Simulation summary

* free-standing (010) slab of monoclinic (P21/c) ZrO$_{2}$ with 6 cation layers, 27 Å² surface cell with 1 O chemisorbed on each side of the slab in a peroxide configuration: one-shot HSE06 on r²SCAN+rVV10 orbitals and geometries (remark: not checked against measurements) γ$_{surf}$ (mean of both faces, relative to the crystal and free O2 at 0 K) 1.3 J m⁻², energy with respect to the bulk monoclinic (P21/c) phase and isolated O$_{2}$ at 0 K 375.7 meV per cation, energy change on O$_{2}$ uptake by the bare film to form peroxide, per oxygen atom added (negative if favored) 0.088 eV, ionization energy shift with respect to the bare film (referenced to the bulk band edge, average of both faces) 0.02 eV